First-principles data

HSE06 hybrid DFT predicts that TaAu₃ (P6₃/mmc) has a calculated band gap E_g of 0.00 eV.